Calculated properties

SnSi<sub>11</sub> (P3m1, No. 156) by SevenNet-l3i5 (machine-learned potential) => c<sub>44</sub> 37.09 GPa, Poisson's ratio from the Hill-averaged bulk and shear moduli 0.281, empirically predicted hardness H<sub>V</sub> 6.253 GPa, isotropic aggregate V<sub>P</sub> 7.035 km s⁻¹, isotropic aggregate V<sub>S</sub> 3.881 km s⁻¹, θ<sub>D</sub> from the mean sound velocity 462.9 K
BiGa<sub>3</sub>Tl<sub>3</sub>Li (P4mm, No. 99) by PBE (remark: doubtful) => average DOS within approximately ±0.2 eV of the Fermi level 0.260 states/eV per atom
PdAu<sub>4</sub>Ag (P-6m2, No. 187), at a pressure of 12 GPa by r2SCAN => average DOS within approximately ±0.2 eV of the Fermi level 0.300 states/eV per atom
MgZn5O6 (P31m), -2.25% biaxial strain in the (0001) plane by PBE => ε<sub>⊥</sub> (normal to the (0001) plane) 2.056 %
Cs2ClBr (P4/mmm), +3% biaxial strain in the (001) plane, other dimensions held by GW (G₀W₀@PBEsol) => calculated energy band gap 6.9 eV
CuBiSeO (P4/nmm, No. 129), -1% equibiaxial strain in (110) by LDA (remark: doubtful: the gap is so narrow that the bands may be inverted) => reciprocal of the direction-averaged inverse hole effective mass 0.399 m₀; vs experiment: CuBiSeO (P4/nmm): hole mass = 0.8 m_e (polycrystal, 298 K, density-of-states, undoped, single parabolic band analysis with acoustic phonon scattering, Seebeck and carrier concentration)
Ru11Co (Pmm2) by WC => magnetic moment 0.1 Bohr magnetons per atom
AlGaInN<sub>3</sub> (Cm, No. 8), (010) in-plane biaxial strain of +2.4%, no out-of-plane cell relaxation by PBE => reciprocal of the direction-averaged inverse hole effective mass 0.381 m₀, strain energy 16.24 meV per atom, average of the two in-plane principal stresses (tension taken as positive) 8.274 GPa
AgCu4NiSn2 (Pm) by MACE-MPA-0 (machine-learned potential) => volume 15 A^3/atom
BiCl<sub>3</sub> (bismuth(III) chloride), sheet by r2SCAN => minimum optical phonon frequency ω<sub>min</sub> at the Γ point (imaginary modes negative) 37.61 cm⁻¹
Bi<sub>2</sub>Mo<sub>3</sub>Zr<sub>3</sub> (R32, No. 155) by PBE => volume 20 A^3/atom
Ni<sub>6</sub>FeMn (Cmmm, No. 65), +3% equibiaxial strain in (001) by r²SCAN+rVV10 => calculated energy band gap 0.0 eV